DFT results

1. Zr2Sn (P63/mmc), (10-10) surface, 8.7 Å film: r²SCAN mean density of states in a window of roughly ±0.2 eV centred on E_F 0.859 states/eV per atom
2. V11Pt (Immm), (001) surface plane, film thickness 6.2 Å: r²SCAN+SOC work function φ 4.78 eV
3. wurtzite ZnS (P63mc), chromium on the zinc site (CrZn), 25% Cr-doped: r²SCAN net spin magnetisation per cell 4 μ_B, largest atomic spin magnetic moment 3.521 μ_B
4. ordered CaSe0.25Te0.75 (Cmmm), phosphorus on the tellurium site (PTe) (site 2 of 2), 8.33% P-doped: GGA-PBEsol calculated width of the largest electronic gap close to E_F 1.300 eV, calculated occupied-unoccupied gap 0.000 eV
5. Bi2SSeI2 (Pm), two-dimensional crystal, 1-layer slab: HSE06+D3 (remark: doubtful) conduction band minimum below the vacuum level 4.31 eV
6. NaCdAs (Pnma), (001) surface plane, film thickness 8.0 Å: PET-MAD-S 1.6 (machine-learned potential) surface energy γ 0.51 J/m²
7. VW, (001) thin film, approximately 9 Å thick, {110} in cubic notation: GGA-PBEsol a 3.064 angstrom, unit-cell parameter b 4.297 angstrom, mean distance to the closest neighbouring atom 2.590 angstrom, distance between the outermost atomic planes 6.385 angstrom
8. Y3PdAl3Si2 (P-62m): GGA-PBEsol lowest zone-centre optic mode frequency (negative when imaginary) 120.1 cm^-1
9. Ni3Cu2Ga (Cmmm), (010) surface plane, film thickness 10.9 Å: GGA-PBEsol calculated energy band gap 0.00 eV
10. Mg3Y3CuGe2 (P-62m), (10-10) surface, 6.2 Å film: r²SCAN (remark: doubtful) mean density of states in a window of roughly ±0.2 eV centred on E_F 0.553 states/eV per atom
11. BeO (P42/mnm), Ge substituting for Be, 1 in 16: DSH calculated width of the largest electronic gap close to E_F 6.116 eV, calculated occupied-unoccupied gap 6.116 eV [experiment: undoped BeO (P63mc): band gap 10.59 eV (ground-state structure, not zinc-blende)]
12. AgSO4 (I-4), (100) surface, 8.8 Å film: r²SCAN mean distance to the closest neighbouring atom 1.598 angstrom, slab thickness between the outermost nuclei 7.526 angstrom, minimum interatomic distance 1.468 angstrom